Calculated properties

r2SCAN+rVV10 gives Al2Se3 bilayer of the α-In2Se3 type, fourfold faces on the outside, going from AbBcA BaCcB to AbBcA CbAaC stacking by sliding (stacking written from the bottom layer up, anion sites capitalized) (remark: not checked against measurements; a change to the β form may be easier than sliding) an E_barrier for interlayer sliding of 13.83 meV per unit cell and an interlayer sliding barrier per unit area of 1.137 meV/Å^2.
optB86b-vdW gives a two-layer MoSSe stack with atomic planes Se, Mo, S, S, Mo, Se from bottom to top, under interlayer sliding from AbA BcB into AbA CaC stacking (out-of-plane pressure of 8 GPa, stacking labeled bottom to top, anions in uppercase) (remark: not checked against measurements; sensitive to the choice of valence shells) an E_barrier for interlayer sliding of 61.18 meV per unit cell, an interlayer sliding barrier per unit area of 6.792 meV/Å^2 and a peak interlayer shear stress τ_max of 1817 MPa.
r2SCAN+rVV10 predicts that Al2Te3 bilayer of the α-In2Se3 type, fourfold faces on the outside, going from AbBcA BaCcB to AbBcA CbAaC stacking by sliding (stacking written from the bottom layer up, anion sites capitalized) (remark: not checked against measurements; a change to the β form may be easier than sliding) has an E_barrier for interlayer sliding of 18.53 meV per unit cell and an interlayer sliding barrier per unit area of 1.282 meV/Å^2.